DFT results

Task: estimate the r2SCAN result for a manganese dopant on a titanium site (site 1 of 2) in Al1 Pd1 Pt2 Ti3 Zn2 (Amm2, no. 38) (16.7% Mn substitution) (remark: doubtful: the cells may be in different spin or electronic states, so their differences needn't come from the stated change).
Answer: lattice parameter a 2.852 Å, lattice parameter b 12.82 Å, lattice parameter c 7.407 Å, ⟨dNN⟩ (dopant site, 13-fold coordination) 2.820 Å and volume change per atom 0.310 %

Q: What does r²SCAN+rVV10 give for a germanium dopant on a titanium site in 1T-titanium(IV) telluride (P-3m1, no. 164) (11.1% Ge substitution)?
A: The lattice parameter a is 3.837 Å, the lattice parameter c is 6.498 Å, the ⟨dNN⟩ (dopant site, 6-fold coordination) is 2.830 Å and the volume change per atom is 1.308 %.

Task: estimate the r2SCAN result for a freestanding sheet of As1 Ca1 Cl1 Zn1.
Answer: lattice parameter a 4.133 Å and vertical distance between the top and bottom atoms 9.786 Å

Task: estimate the r2SCAN result for a cobalt dopant on a molybdenum site in molybdenum hemicarbide (P-31m, no. 162) (on 1 of 18 sublattice sites).
Answer: lattice parameter a 5.190 Å, lattice parameter c 4.733 Å, ⟨dNN⟩ (dopant site, 3-fold coordination) 1.957 Å and volume change per atom -1.255 %

Q: What does PBEsol give for Ga1 Ir1 Rh1 Ti1 (I-4m2, no. 119)?
A: The lattice parameter a is 4.060 Å and the lattice parameter c is 6.786 Å.

Q: What does r2SCAN give for In14 Ni3 Pd3 (R3m, no. 160)?
A: The lattice parameter a is 13.22 Å and the lattice parameter c is 8.085 Å.

Q: What does r2SCAN give for an indium dopant on a tin site (site 1 of 4) in Sn9 Sr1 Y2 (P4/mmm, no. 123) (on 1 of 18 sublattice sites) (remark: doubtful: the k-mesh, or the interpolation on it, may be too coarse)?
A: The lattice parameter a is 4.750 Å and the lattice parameter c is 14.15 Å.

Task: estimate the r2SCAN result for Mo4 V1 (C2/m, no. 12).
Answer: lattice parameter a 12.83 Å, lattice parameter b 4.400 Å, lattice parameter c 2.708 Å, ρ_calc 9.536 g/cm^3, average nearest-neighbor distance ⟨dNN⟩ 2.666 Å and lattice angle β of the conventional cell 98.03 degrees

Q: What does r2SCAN give for Ga1 In2 N5 Sc2 (Immm, no. 71)?
A: The lattice parameter a is 3.176 Å, the lattice parameter b is 4.566 Å and the lattice parameter c is 15.91 Å.

Task: estimate the r2SCAN result for Ag2 Ba1 Se3 Sn1 Te1 (P1, no. 1).
Answer: lattice parameter a 6.737 Å, lattice parameter b 6.769 Å and lattice parameter c 6.892 Å

Task: estimate the r2SCAN result for a selenium dopant on a sulfur site (site 2 of 4) in Hg1 S2 Te1 Zn2 (P3m1, no. 156) (6.25% Se substitution) (remark: doubtful: a reported test of magnetic order or of stability may not show what is said of it).
Answer: lattice parameter a 4.073 Å, lattice parameter c 20.33 Å, ⟨dNN⟩ (dopant site, 4-fold coordination) 2.595 Å and volume change per atom -0.606 %

Task: estimate the r²SCAN+D3(BJ) result for a chlorine dopant on a fluorine site (site 4 of 6) in Bi2 F12 Mg1 (P-1, no. 2) (on 1 of 24 sublattice sites).
Answer: lattice parameter a 5.205 Å, lattice parameter b 5.513 Å, lattice parameter c 8.762 Å, ⟨dNN⟩ (dopant site, 2-fold coordination) 2.473 Å and volume change per atom 5.246 %

Q: What does r2SCAN give for a germanium dopant on an arsenic site (8-fold site) in As4 Ti4 Zr3 (Immm, no. 71) (12.5% Ge substitution)?
A: The lattice parameter a is 3.612 Å, the lattice parameter b is 7.711 Å, the lattice parameter c is 14.12 Å, the ⟨dNN⟩ (dopant site, 8-fold coordination) is 2.641 Å and the volume change per atom is 0.382 %.

Task: estimate the PBEsol result for a (0001) slab of Nb1 Ni3 (thickness ≈ 13 Å).
Answer: lattice parameter a 5.079 Å, average nearest-neighbor distance ⟨dNN⟩ 2.504 Å and vertical distance between the top and bottom atoms 10.67 Å

Task: estimate the PBEsol result for a manganese dopant on a magnesium site (site 1 of 2) in Mg3 Sc4 Se8 (C2/m, no. 12) (on 1 of 6 sublattice sites).
Answer: lattice parameter a 10.76 Å, lattice parameter b 10.75 Å, lattice parameter c 7.612 Å, ⟨dNN⟩ (dopant site, 6-fold coordination) 2.674 Å and volume change per atom -0.601 %

Q: What does HSE06 give for a phosphorus dopant on an oxygen site (site 2 of 2) in trirutile-type magnesium ditantalate (on 1 of 24 sublattice sites)?
A: The lattice parameter a is 4.784 Å, the lattice parameter c is 9.300 Å, the ⟨dNN⟩ (dopant site, 3-fold coordination) is 2.387 Å and the volume change per atom is 3.851 %.

Q: What does r2SCAN give for a freestanding sheet of Ga1 Rh1 Se3?
A: The lattice parameter a is 3.761 Å, the lattice parameter b is 6.348 Å and the vertical distance between the top and bottom atoms is 6.883 Å.

Task: estimate the r²SCAN+rVV10 result for an iodine dopant on a sulfur site in 2H-niobium disulphide (P6_3/mmc, no. 194) (on 1 of 16 sublattice sites).
Answer: lattice parameter a 3.359 Å, lattice parameter c 12.36 Å, ⟨dNN⟩ (dopant site, 3-fold coordination) 2.852 Å and volume change per atom 3.982 %

Task: estimate the r2SCAN result for a gallium dopant on an aluminum site in Al1 Pd1 Pt2 (P4/mbm, no. 127) (on 1 of 8 sublattice sites).
Answer: lattice parameter a 5.367 Å, lattice parameter c 4.116 Å, ⟨dNN⟩ (dopant site, 8-fold coordination) 2.607 Å and volume change per atom 0.193 %

Task: estimate the r2SCAN result for Ba2 Ga2 Sr1 Zn2 (R-3m, no. 166).
Answer: lattice parameter a 4.511 Å, lattice parameter c 40.40 Å, ρ_calc 4.425 g/cm^3, average nearest-neighbor distance ⟨dNN⟩ 2.943 Å and minimum atomic pair distance r_min 2.607 Å

Task: estimate the r2SCAN result for a platinum dopant on a silver site in Ag1 Cu2 Ni3 Sn2 (P-4m2, no. 115) (on 1 of 4 sublattice sites).
Answer: lattice parameter a 3.921 Å, lattice parameter c 7.219 Å, ⟨dNN⟩ (dopant site, 12-fold coordination) 2.740 Å and volume change per atom -0.641 %

Q: What does r2SCAN give for Ge3 In2 N8 Zn3 (Cmm2, no. 35)?
A: The lattice parameter a is 6.514 Å, the lattice parameter b is 6.596 Å and the lattice parameter c is 9.375 Å.

Task: estimate the r2SCAN result for a zirconium dopant on a lanthanum site (site 1 of 2) in La2 Nb1 O8 Ta1 (P2, no. 3) (on 1 of 4 sublattice sites).
Answer: lattice parameter a 5.223 Å, lattice parameter b 5.531 Å, lattice parameter c 5.439 Å, ⟨dNN⟩ (dopant site, 8-fold coordination) 2.272 Å and volume change per atom -5.501 %

Q: What does r2SCAN give for a lead dopant on an antimony site in Sb3 Sr1 Zn3 (R-3, no. 148) (on 1 of 12 sublattice sites)?
A: The lattice parameter a is 7.536 Å, the lattice parameter c is 24.13 Å, the ⟨dNN⟩ (dopant site, 4-fold coordination) is 2.854 Å and the volume change per atom is 0.207 %.